Computed values

Crystal; Space group; Case; Theory; Remark; Result
H + Na system (two neutral atoms in free space); -; lowest-energy state found, separate α and β spatial orbitals; scalar-relativistic r²SCAN; -; "expectation value of S² (0.05 Å apart) 0.00; expectation value of S² (0.07 Å apart) 0.00; expectation value of S² (0.1 Å apart) 0.00; expectation value of S² (0.125 Å apart) 0.00; expectation value of S² (0.15 Å apart) 0.00; expectation value of S² (0.2 Å apart) 0.00"
solution-phase equilibrium [Co(H2O2)(O2)(H2O)4]⁺ ⇄ [Co(HO2)(O2)(H2O)4] + H⁺ (solvent: water); -; ligand, in any protonation state: peroxide; PBE0-D3(BJ)/SMD//B3LYP-D4 with no outer waters and a literature proton hydration energy; "the same calculation in ωB97M-V/SMD missed its lab check; the method's mean absolute error on like measurements is 4.1 log units; a ligand is largely a radical, so the oxidation state is only formal"; pKa at 25 °C 6.9
heavily doped InGaZnO4 (R3m) in which 3.1×10²¹ boron atoms per cm³ replace 25% of the indium atoms; -; layered Ga/Zn ordering, periodically repeated neutral impurities of C_s symmetry, r2SCAN lattice of the pure host crystal, spin-orbit coupling not included; HSE06 on r²SCAN geometries; "not checked against measurements; the host is distorted throughout the cell; other states lie between the host-like edges"; calculated gap between the doped cell's filled and empty bands (at the sampled k-points) 3.114 eV
O2 adsorbed on Al/Co-terminated CoAl(110); -; -; optB88-vdW//rev-vdW-DF2; "the same calculation in rev-vdW-DF2 missed its lab check; some starts fell apart, so it may be short-lived"; "adsorption energy (negative if bound) -2.33 eV; formation energy (against H2O(g) and H2(g)) 2.44 eV"
indium monophosphide (InP); -; O on the P site complexed with an In monovacancy, charge -2, atom: O with 3 In at 2.17 Å, part of the defect; HSE06 ΔSCF on r²SCAN geometries; "such values missed their lab check; one k-point can split like atoms by about 0.3 eV"; core-level O 1s binding-energy shift (relative to O on P's site at charge +1) -1.25 eV
reaction Rh(CH2CHCHCH2)(Cp)* + O* → Rh(Cp)* + CH2CHCHCH2O* on Rh(211); -; -; optB88-vdW//rev-vdW-DF2; "the same calculation in rev-vdW-DF2 missed its lab check; the path may rise further; a much lower path may exist; only an estimate, as no saddle converged"; activation barrier from the separately adsorbed reactants 1.64 eV
Si(110) surface with its remaining dangling bonds terminated by H; -; reaction SiHCl3(g) → SiHCl2* + Cl* (dissociative adsorption) at two bonded surface atoms (bare Si and bare Si), 1.25 nm² surface cell; r²SCAN+rVV10; -; "Si-Si distance at the transition state (a bond that the reaction forms) 3.06 Å; Cl-Si distance at the transition state (a bond that the reaction forms) 2.41 Å; Si-Cl distance at the transition state (a bond that the reaction breaks) 2.19 Å; lower bound on the transition state's imaginary frequency 98 cm-1"
Si3H8 adsorbed on Si-terminated TaSi2(10-12) precovered with 6.5 I per nm²; -; 1.53 nm² cell; RPBE//rev-vdW-DF2; "the same calculation in rev-vdW-DF2 missed its lab check on clean surfaces; the surface itself rearranges; an adsorbed state may be short-lived; it may split as it lands; the search may have missed a lower arrangement of the layer"; adsorption energy (negative if bound) 0.21 eV
Si(nPr)(OMe)3 adsorbed on Ru(0001), with a quarter layer of O in hcp hollows (2×2); -; coverage 0.57 per nm², intact; rev-vdW-DF2; not checked against measurements; adsorption energy (negative if bound) -1.30 eV
adsorbed SiCl3I on Si-terminated tetragonal WSi2(112); -; -; detailed balance with unit sticking on optB88-vdW//rev-vdW-DF2; the same calculation in rev-vdW-DF2 missed its lab check on binding energies; "log10 of the desorption rate constant in s⁻¹ (200 °C) 10.6; log10 of the desorption rate constant in s⁻¹ (300 °C) 11.6; log10 of the desorption rate constant in s⁻¹ (400 °C) 12.2"
CH3O/Co(0001); -; -; rev-vdW-DF2; -; "shortest bond from adsorbate O to surface Co 1.98 Å; C-H bond length within the adsorbate 1.10 Å; C-O bond length within the adsorbate 1.44 Å"
freestanding (011)-oriented ZrO2 thin film 8 cation layers thick, cut from the ferroelectric orthorhombic Pca2_1 phase; -; polarization along c, NH3 adsorbed on both sides, 3 per side per 38 Å² surface cell; r²SCAN+rVV10; "not checked against measurements; it may have no barrier to the lower form; some molecules are loosely bound and turn easily; sensitive to the arrangement of H; only metastable; the k-mesh can miss a band edge"; "electron affinity (from the bulk band edge, polarization's positive face) 0.50 eV; electron affinity (from the bulk band edge, polarization's negative face) 1.33 eV"
gas-phase dissociative electron attachment e⁻ + OtBu → Me2CO + CH3⁻; -; parent molecule: tert-butoxyl radical; PBE0-D3(BJ)//ωB97X-D3(BJ); not checked against measurements; thermochemical threshold energy at 0 K 0.26 eV
lone ruthenium (Ru) atom on free-standing pristine monolayer 1H-WSe2, lattice stretched 4% in both in-plane directions; -; -; RPBE on r²SCAN+rVV10 geometries; not checked against measurements; barrier to pass through the sheet from its deepest site 0.98 eV
Au; Fm-3m; interstitial C; DFT (r2SCAN); not checked against measurements; formation energy relative to that of C's most stable site 0.00 eV
K4Au7Ge2; R-3m; r2SCAN structure; HSE06 + Boltzmann transport with a constant mean free path; not checked against measurements; "transverse orbital magnetoresistance Δρ/ρ (averaged over three axes, with field times mean free path at 100 T nm) 1.8 %; transverse orbital magnetoresistance Δρ/ρ (averaged over three axes, with field times mean free path at 1000 T nm) 42 %; longitudinal orbital magnetoresistance Δρ/ρ (averaged over three axes, with field times mean free path at 100 T nm) 1.1 %; longitudinal orbital magnetoresistance Δρ/ρ (averaged over three axes, with field times mean free path at 1000 T nm) 32 %"
amorphous gallium-zinc oxide (2:1 Ga:Zn); -; "O atom (neighbours Ga at 1.84 Å (which has 4 O), Ga at 1.85 Å (3 O), Zn at 1.97 Å (4 O); 2.59 Å from the defect) at an O vacancy (charge +1; the missing O was bonded to 2 Ga and 1 Zn; nearest metals Ga at 1.8 Å, Zn at 2.4 Å, Ga at 3.0 Å, Ga at 3.1 Å and Ga at 3.2 Å)"; DFT (r2SCAN); "a learned potential made the glass; this form is never the stable one in HSE06"; "net s spin on the atom (in its PAW sphere) 0.007 electrons; net p spin on the atom (in its PAW sphere) 0.059 electrons"
(110) surface of tungsten, initially bare, with 7.1 oxygen atoms added per square nanometer; -; recoil ejection of O from the surface, outward normal impulse on an outermost oxygen atom bound to the surface via 3 tungsten neighbors, recoil energy 7.773 eV, one trajectory in a 0.85 nm² simulation cell at 0 K; r²SCAN molecular dynamics; -; "gain in potential energy (at 5.77 fs) 1.75 eV; gain in potential energy (at 12.93 fs) 4.58 eV; gain in potential energy (at 23.18 fs) 6.11 eV; gain in potential energy (at 34.53 fs) 6.70 eV; gain in potential energy (at 51.78 fs) 7.04 eV"
hexagonal cadmium(II) selenide (CdSe); P63mc, no. 186; I2-type BSF on (0001); DFT (r2SCAN); -; "fault energy 1.3 mJ/m²; fault energy before relaxation 1.4 mJ/m²"
P substituting for Co at the coincidence interface of Si-terminated CoSi2(111) with Ti(0001); -; one solute atom per 0.86 nm², matched at 7:12 surface cells, rotated by 10.9°, Ti strained by -2.2% and -2.2%; DFT-PBEsol; "the same calculation in r2SCAN missed its lab check; an idealized interface, with no sites tried inside the Ti; the partner has distorted; the fracture surfaces are metastable; the interface was relaxed in a higher electronic state; the conductor would break within itself first"; Rice-Wang change in the work of separation per solute atom (negative if embrittling) (solute on the CoSi2 fracture surface) -1.21 eV
m-hafnium(IV) oxide; -; C on the O site complexed with an O monovacancy, charge -1, spin 1/2, on the O site with 4 Hf at a mean 2.20 Å and the O site with 3 Hf at a mean 2.08 Å, about C1 symmetry, nucleus: Hf with 7 O at 2.05 to 2.26 Å, 3.37 Å from the atom with the most spin; hybrid DFT (HSE06); -; "net spin on the atom (in its Voronoi cell) 0.006 electrons; net s spin on the atom (in its PAW sphere) 0.001 electrons; net d spin on the atom (in its PAW sphere) 0.005 electrons"
surface reaction CH3CH(CH3)NC(CH3)NC(CH2)CH2* + O* ⟶ CH3C(CH3)NC(CH3)NC(CH2)CH2* + OH* on the Cu(111) slab; -; -; rev-vdW-DF2; -; "C-H distance in the transition state (breaking bond) 1.42 Å; H-O distance in the transition state (forming bond) 1.15 Å; magnitude of the transition state's imaginary frequency (rigid slab) 1024 cm-1; net Bader charge on the adsorbate in the transition state -1.31 e; zero-point correction to the forward barrier -0.16 eV"
CCH2CH2C on O-precovered Ir(211) (3.7 O/nm²); -; surface cell area 1.09 nm²; RPBE//rev-vdW-DF2; the same calculation in rev-vdW-DF2 missed its lab check on clean surfaces; "formation energy (against CH4(g) and H2(g)) 4.84 eV; change in adsorption energy from the clean surface (positive if weaker) 0.82 eV"
CNC(CH3)(O)NC(ads) → CNC(CH3)NC(ads) + O(ads) on the Ni(111) surface; -; -; harmonic transition-state theory on RPBE//rev-vdW-DF2; -; "log10 of the forward rate constant in s⁻¹ (200 °C) 8.5; log10 of the forward rate constant in s⁻¹ (300 °C) 9.2; log10 of the forward rate constant in s⁻¹ (400 °C) 9.7; log10 of the backward rate constant in s⁻¹ (300 °C, per site at unit coverages) -4.0"
monoclinic indium gallium zinc oxide (InGaZnO4); P2/m, no. 10; Re on the Ga site, ordered cation arrangement, most stable geometry at each charge q; hybrid DFT (HSE06); "the supercell may bias an open shell's anisotropy; not checked against measurements"; "transition level above the valence band top at a hydrostatic volume change of -1.5% (+4/+3) 0.408 eV; transition level above the valence band top at -2% biaxial strain in the (001) plane (+4/+3) 0.619 eV; transition level above the valence band top at +2% biaxial strain in the (001) plane (+4/+3) 0.562 eV; transition level above the valence band top at -1% strain under uniaxial stress along [100] (+4/+3) 0.506 eV; transition level above the valence band top at +1% strain under uniaxial stress along [100] (+4/+3) 0.539 eV"
overall ALD reaction MoCl4(g) + 4 Al(CH3)3(g) → Mo(s) + 4 Al(CH3)2Cl(g) + 2 C2H6(g); -; -; rev-vdW-DF2; this method missed its lab check, putting depositions too far uphill; "electronic reaction energy -5.56 eV; reaction free energy with each gas at 1 bar (200 °C) -5.63 eV; reaction free energy with each gas at 1 bar (300 °C) -5.68 eV; reaction free energy with each gas at 1 bar (400 °C) -5.73 eV"
uncharged aqueous species [MoF4(H2O)2]; -; octahedral, spin multiplicity 3; ωB97M-V/SMD//B3LYP-D4 with no outer waters; a structure keeps a stray imaginary mode; "HOMO energy -9.219 eV; LUMO energy (may be a diffuse state) -0.665 eV; continuum solvation energy -136.5 kJ/mol; dipole moment 2.34 D"
bixbyite In2O3; Ia-3; Li on In's site, charge -2, C2 symmetry; RPBE at r²SCAN's lattice; -; mean distance from Li to 2 O neighbours (for the defect's Li) 2.044 Å
4H-SiC(0001) with a monolayer of OH (one on each top Si site); -; "surface O atom (bonded to Si; accepting 2 H bonds from O; level with the adsorbate-free surface's top heavy atom) beside reacted 1,3-dimethylimidazol-2-ylidene (turned into C5H9N2 (with H from the slab, with no bond to the surface)), adsorbed at a surface density of 1.02 × 10¹⁴ per cm²"; HSE06 ΔSCF on r²SCAN+rVV10 geometries; "an idealized termination; other products may be lower"; core-level O 1s binding energy (from the vacuum level of the adsorbate-free surface, calibrated to one measured line) 533.96 eV
H2O2-induced oxidation in water of the Ga–As linkage in a Ga(OH)2(H2O)–AsH2 cluster representing GaAs; -; 1 further explicit water, etchant at 1 mol/L, multistep oxidation; ωB97M-V/C-PCM//B3LYP-D4; "this method missed its lab check; B3LYP-D4 and ωB97M-V disagree, so the saddle may be misplaced; probably too high, as this functional overestimates saddles with a long O-O bond; the metal has fewer neighbors than in many solids, so may react far more easily than its film; the metal may hold too few waters; ωB97M-V's barriers on metals are below measured ones"; "Gibbs energy barrier at 25 °C (largest rise from the reactants or any minimum reached first) 113.6 kJ/mol; log10 of the Eyring rate per bond in s⁻¹ (25 °C, 1 mol/L of etchant) -7.1"
asymmetric 71° grain boundary (0 -1 1)/(2 -3 1) in δ-Ni2Si; -; -; DFT (r2SCAN); not checked against measurements; grain boundary energy 0.61 J/m²
reaction BC* → B* + C* on Al/Ir-terminated IrAl(110); -; -; rev-vdW-DF2; -; "B-C distance in the transition state (breaking bond) 2.19 Å; magnitude of the transition state's imaginary frequency (rigid slab) 257 cm-1; net Bader charge on the adsorbate in the transition state -1.40 e; zero-point correction to the forward barrier -0.06 eV"